Task: estimate the rev-vdW-DF2 result for a neutral nitrogen monovacancy (site 2 of 2) in BN (P-6m2, #187) (36-atom cell, N-rich).
Answer: formation energy 8.05 eV

Task: estimate the r2SCAN result for a (010)-oriented marcasite-type OsP2 surface (Pnnm, #58) (8.8 Å film).
Answer: ionization potential 5.40 eV

Q: What does LDA give for SnSSe (C2/m, #12)?
A: The volume per atom is 23.2 Å³/atom.

Q: What does PBE give for the (110) surface of MoGeSi (I4mm) (11.5 Å film)?
A: The electronic density of states near the Fermi level (within about 0.2 eV) is 0.532 states/eV per atom.